First-principles data

Al2Ge2O7 [C2/c], (001) surface, 4.6 Å film by DFT (PBE) (remark: doubtful: it includes the strain energy of another functional's geometry) -> surface energy σ 1.34 J/m²
SnPdAuIn [P3m1], (112̄0) surface plane, thickness t = 6.3 Å by PET-MAD-S 1.6 (machine-learned potential) -> surface energy σ 0.91 J/m²
AlTi [P6̄m2], (112̄0) surface plane, thickness t = 10.1 Å by EAM (force field) -> surface energy σ 1.26 J/m²
BiSb3S2Te4 [Cm], (010) surface, 4.2 Å film by DFT-LDA -> surface energy σ 0.33 J/m²
Au3AgIn [P3m1], (11-20) surface, 9.2 Å film by r2SCAN meta-GGA (remark: doubtful: it includes the strain energy of another functional's geometry) -> surface energy σ 0.76 J/m²
NiPtV [Pmmm], (110) surface plane, thickness t = 6.4 Å by DFT (PBE) (remark: doubtful: it includes the strain energy of another functional's geometry) -> surface energy σ 2.17 J/m²
Sc2S2Se [I-4m2], (100) surface, 9.4 Å film by DFT-LDA -> surface energy σ 0.87 J/m²
low-cristobalite GaPO₄, (110) surface plane, thickness t = 5.0 Å by PET-MAD-S 1.6 (machine-learned potential) -> surface energy σ 0.61 J/m²
Ta₂HfO₆ [I4/mmm], (100) surface plane, thickness t = 5.3 Å by DFT (PBEsol) -> surface energy σ 1.74 J/m²
ZnO [F4̄3m], (110) surface plane, thickness t = 4.8 Å by DFT (PBEsol) -> surface energy σ 1.08 J/m²
rock-salt RbCl [Fm3̄m], (001) surface plane, thickness t = 13.1 Å by SevenNet-l3i5 (machine-learned potential) -> surface energy σ 0.10 J/m²
In₂PSb [R3m], (112̄0) surface plane, thickness t = 4.4 Å by SevenNet-0 (machine-learned potential) -> surface energy σ 0.30 J/m²
WGe₂ [I4/mmm], (001) surface plane, thickness t = 4.1 Å by r2SCAN+rVV10 (remark: doubtful: it includes the strain energy of another functional's geometry) -> surface energy σ 1.83 J/m²
CrB-type NiB, (001) surface plane, thickness t = 7.4 Å by PET-OMat-S (machine-learned potential) -> surface energy σ 2.43 J/m²
Ti₂CaSrO₆ [I4̄2m], (100) surface plane, thickness t = 8.1 Å by DFT (PBE) (remark: doubtful: it includes the strain energy of another functional's geometry) -> surface energy σ 0.94 J/m²
Ge₂N₂O [Cmc2₁], (110) surface plane, thickness t = 9.8 Å by MACE-MPA-0 (machine-learned potential) -> surface energy σ 1.22 J/m²
Cu₂SrSb₂ [P4/nmm], (100) surface plane, thickness t = 6.8 Å by PET-OMAD-S (machine-learned potential) -> surface energy σ 0.62 J/m²
chalcostibite-type CuSbSe₂, (010) surface plane, thickness t = 8.1 Å by SevenNet-l3i5 (machine-learned potential) -> surface energy σ 0.13 J/m²
Ni₂Ti₂GeSi [P2₁/m], (010) surface plane, thickness t = 7.3 Å by r2SCAN meta-GGA -> surface energy σ 2.54 J/m²
MoTiC [P3m1], (112̄0) surface plane, thickness t = 7.5 Å by r2SCAN+rVV10 (remark: doubtful: it includes the strain energy of another functional's geometry) -> surface energy σ 3.49 J/m²
MoW [Cmmm], (010) surface plane, thickness t = 6.7 Å by DFT (PBEsol) -> surface energy σ 3.44 J/m²
YScN₂ [P4/mmm], (110) surface plane, thickness t = 14.1 Å by DFT (PBE) (remark: doubtful: it includes the strain energy of another functional's geometry) -> surface energy σ 0.85 J/m²
Nb₂TiCN₂ [Imm2], (010) surface plane, thickness t = 6.5 Å by optB88-vdW (remark: doubtful: it includes the strain energy of another functional's geometry) -> surface energy σ 1.66 J/m²
Ru₂N [R3̄m], (112̄0) surface plane, thickness t = 4.1 Å by r2SCAN meta-GGA (remark: doubtful: it includes the strain energy of another functional's geometry) -> surface energy σ 1.80 J/m²
MoRuP [P-62m], (10-10) surface, 15.7 Å film by r2SCAN+rVV10 (remark: doubtful: it includes the strain energy of another functional's geometry) -> surface energy σ 2.96 J/m²
HfSiO [P4/nmm], (100) surface, 8.2 Å film by rev-vdW-DF2 (remark: doubtful: it includes the strain energy of another functional's geometry) -> surface energy σ 1.28 J/m²
NiPtCo [Imm2], (100) surface plane, thickness t = 5.3 Å by SevenNet-l3i5 (machine-learned potential) -> surface energy σ 2.44 J/m²
FeCoAs2 [Pmn21], (010) surface, 15.6 Å film by MACE-MPA-0 (machine-learned potential) -> surface energy σ 1.74 J/m²
TiNbSi4 [F222], (110) surface, 8.3 Å film by MACE-MPA-0 (machine-learned potential) -> surface energy σ 2.32 J/m²
HgCdTe₂ [P3m1], (112̄0) surface plane, thickness t = 4.7 Å by MACE-MPA-0 (machine-learned potential) -> surface energy σ 0.10 J/m²
VTa₄C₅ [Immm], (010) surface plane, thickness t = 4.4 Å by PET-OMat-S (machine-learned potential) -> surface energy σ 1.39 J/m²
Ga4AlPAs4 [I-4m2], (100) surface, 4.0 Å film by PBE+D3 -> surface energy σ 0.70 J/m²